Ba2 Nb1 O6 W1 (Fm3̄m, cubic) was studied in r²SCAN+U and HSE06, where its static dielectric constant κ equals 24.

Within r²SCAN with spin–orbit coupling, holes in Be1 P2 (P4₁2₁2, tetragonal) is found to have a 300 K Seebeck coefficient when doped to 1e+18 carriers per cubic centimeter of 531 μV/K, a 300 K Seebeck coefficient when doped to 1e+19 carriers per cubic centimeter of 334 μV/K, a 300 K Seebeck coefficient when doped to 1e+20 carriers per cubic centimeter of 150 μV/K and a 300 K Seebeck coefficient when doped to 1e+21 carriers per cubic centimeter of 47 μV/K.

Within r2SCAN, Au3 In3 Sr1 (Pmmn, orthorhombic) is found to have a plasma energy ħω_p along a of 5.3 eV, a plasma frequency along the b axis of 4.7 eV and an ω_p (E ∥ c) of 4.3 eV.

Within r²SCAN+rVV10, Ag2 Sn1 Te4 Zn1 (I4̄, tetragonal) is found to have an rms displacement of Te along c at 298 K of 0.136 Å and an rms vibrational amplitude of tellurium in a direction perpendicular to c at 298 K of 0.131 Å.

Within r2SCAN, Mg4IrPdSi2 (P-6m2) (remark: without LO-TO splitting) is found to have a top zone-centre optical mode of 350 cm⁻¹.

Within r2SCAN, Cd1 Cu2 Ge1 S3 Te1 (Cm, monoclinic) is found to have a 44 component of the elastic stiffness tensor in Voigt notation of 36.3 GPa, a 55 component of the elastic stiffness tensor in Voigt notation of 37.1 GPa, a 66 component of the elastic stiffness tensor in Voigt notation of 17.0 GPa, a 15 component of the elastic stiffness tensor in Voigt notation of -0.1 GPa, a 25 component of the elastic stiffness tensor in Voigt notation of 0.3 GPa and a 35 component of the elastic stiffness tensor in Voigt notation of 0.9 GPa.

Within r²SCAN with spin–orbit coupling, electrons in the conduction band of As2 O6 Sr1 (P3̄1m, trigonal) is found to have a maximum power factor per unit relaxation time (PF/τ) at 300 K of 2.8 ×10¹⁰ W/(m K² s), a maximum power factor per unit relaxation time (PF/τ) at 600 K of 7.7 ×10¹⁰ W/(m K² s) and a maximum power factor per unit relaxation time (PF/τ) at 900 K of 14 ×10¹⁰ W/(m K² s).

Within PBEsol with spin–orbit coupling, Zr5AlSn3 (P63/mcm) is found to have a ρ_a(300 K) of 150 μΩ·cm and an electrical resistivity along the c axis at 300 K of 33 μΩ·cm.

Hg1 O2 Zn1 (I4̄2d, tetragonal) was studied in r2SCAN (remark: has imaginary modes), where its softest phonon mode frequency (negative if unstable) equals -20 cm⁻¹.

CaSnI4 (C2/m) (at 300 K) was studied in r²SCAN+rVV10, where its κ-weighted median phonon group velocity for transport along the least conductive direction equals 0.74 km s⁻¹ and its median lifetime of phonons carrying heat along the worst-conducting direction equals 15 ps.

Within r²SCAN+U and HSE06, MnGa2WO8 (Cmmm) is found to have a static dielectric constant κ of 50.

Cu1 Er1 Pb1 Se3 (Pnma, orthorhombic) was studied in r2SCAN, where its rms vibrational amplitude of lead along a single axis at T = 0 K equals 0.047 Å, its rms vibrational amplitude of erbium along a single axis at T = 0 K equals 0.036 Å, its rms vibrational amplitude of copper along a single axis at T = 0 K equals 0.054 Å and its rms vibrational amplitude of selenium along a single axis at T = 0 K equals 0.043 Å.

Within r2SCAN, ZrCuSi (Pnma) is found to have an rms vibrational amplitude of zirconium along a single axis at T = 0 K of 0.034 Å, an rms vibrational amplitude of copper along a single axis at T = 0 K of 0.042 Å and an rms vibrational amplitude of silicon along a single axis at T = 0 K of 0.046 Å.

Within r2SCAN, monoclinic LaPO₄ (600 K) is found to have a median free path ℓ of the phonons that carry heat of 8.4 nm, a median group speed of heat-conducting phonon modes of 2.7 km s⁻¹ and a median phonon scattering time for heat-carrying modes of 2.8 ps.

Holes in P2 S6 Sn1 (R3, rhombohedral) was studied in r²SCAN with spin–orbit coupling, where its 300 K Seebeck coefficient when doped to 1e+18 carriers per cubic centimeter equals 650 μV/K, its 300 K Seebeck coefficient when doped to 1e+19 carriers per cubic centimeter equals 452 μV/K, its 300 K Seebeck coefficient when doped to 1e+20 carriers per cubic centimeter equals 256 μV/K and its 300 K Seebeck coefficient when doped to 1e+21 carriers per cubic centimeter equals 99 μV/K.

Mo1 N2 (P6̄m2, hexagonal) (600 K) was studied in r2SCAN, where its phonon thermal conductivity along the a axis equals 68 W/(m·K), its lattice contribution to the b-axis thermal conductivity equals 68 W/(m·K) and its c-axis lattice thermal conductivity equals 80 W/(m·K).